Computed values

[r²SCAN+SOC] YRhPt [Imma], Pt_Y^× defect, 36-atom supercell, elemental reference states (remark: doubtful: it includes the strain energy of another functional's geometry): defect formation energy = 1.56 eV
[DFT (PBEsol)] Zr2CoSi2 (010) surface [C2/m], t_film = 3.8 Å: near-Fermi-level density of states (DOS, window half-width ≈ 0.2 eV) = 1.091 states/eV per atom
[HSE12s] ZrSi2 [C2/c], Cd substituting for Zr, 1 in 10: near-Fermi-level density of states (DOS, window half-width ≈ 0.4 eV) = 0.185 states/eV per atom
[PET-OMat-S (machine-learned potential)] NbMo2 [I4/mmm]: elastic tensor component C44 = 71.73 GPa, Poisson's ratio (Voigt–Reuss–Hill average) = 0.330, polycrystalline longitudinal sound velocity = 5.983 km s⁻¹, polycrystalline shear wave velocity = 3.012 km s⁻¹, θD from the mean sound velocity = 394.5 K
[r²SCAN+D3(BJ)] TiV3O6 [R3m], C_i^× defect, 30-atom supercell, elemental reference states (remark: doubtful: it includes the strain energy of another functional's geometry): defect formation energy = 3.89 eV
[DFT (PBEsol)] BaPdAg2In4 [R-3m]: B0 = 57 GPa
[N12] GaAl2BN4 [I-4], Ge_Ga defect, 1 of 5 replaced (remark: doubtful: the moment doesn't fit the electron count, so bands are partly filled on this k-mesh): total spin magnetic moment of the cell = 0.594 Bohr magnetons, largest local magnetic moment (spin contribution) = 0.014 Bohr magnetons
[DFT (r2SCAN)] CoPt7Ni6 [C2/m], Pd_Pt defect (site 1 of 4), 1 of 21 replaced: energy of substitution = 0.26 eV
[hybrid DFT (HSE06)] In2Al2PSb3 [Cmm2]: calculated band gap = 0.92 eV
[DFT (r2SCAN)] RuAgCu2, (11-20)-cut slab, roughly 8 Å in thickness, outermost Ag sites occupied by Mg: near-Fermi-level density of states (DOS, window half-width ≈ 0.2 eV) = 0.623 states/eV per atom, electron spin polarization in an energy window around EF = 0.33 %, largest local magnetic moment (spin contribution) = 0.990 Bohr magnetons
[DFT (r2SCAN)] Mn2AlSi (100) surface [I4/mmm], t_film = 7.5 Å: near-Fermi-level density of states (DOS, window half-width ≈ 0.2 eV) = 0.336 states/eV per atom, electron spin polarization in an energy window around EF = -32.09 %, largest local magnetic moment (spin contribution) = 3.573 Bohr magnetons
[hybrid DFT (HSE06)] Ba2Ag2Se3 [P-1], Cd_Ag defect (site 2 of 2), 1 of 8 replaced: calculated widest DOS gap near the Fermi level EF = 1.652 eV, calculated energy gap between occupied and unoccupied states = 0.000 eV
[DFT (r2SCAN)] IrCu3 (11-20) surface [R-3m], t_film = 5.2 Å: work function Φ = 4.67 eV
[DFT (r2SCAN)] TmS [Fm-3m], (001) surface, 5.5 Å film (remark: doubtful: the average over energy may be far from the value at the Fermi level itself, and can even change the other way): near-Fermi-level density of states (DOS, window half-width ≈ 0.2 eV) = 2.796 states/eV per atom
[optB88-vdW] HfZr3Ti2Ni2 [I4mm]: near-Fermi-level density of states (DOS, window half-width ≈ 0.4 eV) = 1.080 states/eV per atom
[HSE03] CaLa3Te4 [P63/mmc]: B0 = 52 GPa